Within DFT (r2SCAN), AlAs (F-43m) (uniaxial deformation normal to the (111) planes, Poisson effect suppressed) is found to have a length of the most stretched Al–As bond at 0% tensile strain of 2.457 Å, a length of the most stretched Al–As bond at 1.2% tensile strain of 2.476 Å, a length of the most stretched Al–As bond at 3% tensile strain of 2.507 Å, a length of the most stretched Al–As bond at 6% tensile strain of 2.565 Å, a length of the most stretched Al–As bond at 9% tensile strain of 2.632 Å and a length of the most stretched Al–As bond at 12% tensile strain of 2.713 Å.